Simulation summary

## MoP (P-6m2), Ti migration by the interstitial mechanism
DFT (r2SCAN) results
remark: not checked against measurements
migration barrier (within the (001) plane): 0.69 eV
migration barrier (in all three dimensions): 0.74 eV
solution energy at the highest saddle (against bulk Ti): 6.27 eV

## OsAl (Pm-3m, no. 221), zinc diffusion by exchange with a vacancy, on Al's site, paired with a vacancy of Al
RPBE on r²SCAN geometries results
remark: the same calculation in r2SCAN missed its lab check; an upper bound
activation energy of diffusion at a fixed vacancy concentration: 3.38 eV